DFT results

| formula | space group | case | functional | remark | result |
|---|---|---|---|---|---|
| WMoSeTe3 | P3m1 | P substituting for Te (site 1 of 3), 1 in 12 | HSE06 | - | calculated largest eigenvalue gap in the neighborhood of the Fermi level 0.575 eV; calculated highest occupied to lowest unoccupied eigenvalue gap 0.000 eV |
| SnGeS2 | P21/m, #11 | 2D form, 1 layer | r²SCAN | - | calculated VBM–CBM gap 1.15 eV |
| Ga4AlAs5(010) surface | Cm, #8 | 8.2 Å film | AM05 | - | E_vac − E_CBM 3.77 eV |
| GaAl6P7 | Cm, #8 | - | LDA | - | calculated largest eigenvalue gap in the neighborhood of the Fermi level 1.468 eV; calculated highest occupied to lowest unoccupied eigenvalue gap 1.468 eV |
| beta-trisilicon tetranitride | - | neutral missing nitrogen atom (V_N) (site 1 of 2), 42-atom cell, N-rich | PBEsol | - | E_form 5.83 eV |
| Cr4SO3Br4 | - | 2D form | rev-vdW-DF2 | doubtful: it includes the strain energy of another functional's geometry | E_mix (reference: CrSBr and CrOBr sheets of the same type) 85.42 meV/atom |
| Bi4S3Te3 | Cm | (010) surface, 6.3 Å film | r²SCAN | doubtful: the cell's symmetry or starting geometry may have kept it from a lower structure | ionisation energy 5.07 eV |
| Ba2HfZrO6 | P4/mmm, #123 | - | PBEsol | - | low-frequency dielectric constant 45.9 |
| CuSn4(110) surface | Ccce, #68 | 5.5 Å film | PBEsol | - | E_surf 0.48 J/m² |
| NiCuAl2(110) surface | P4/mmm, #123 | 6.2 Å film | PBE | - | density of states N(E) averaged over approximately EF ± 0.2 eV 0.412 states/eV per atom |
| AlTaCSi | R3m | (11-20) surface, 9.1 Å film | r²SCAN | - | E_surf 1.92 J/m² |
| Ta4InTe4Se4(001) surface | F-43m, #216 | 11.2 Å film | PBEsol | doubtful: it includes the strain energy of another functional's geometry | E_surf 0.33 J/m² |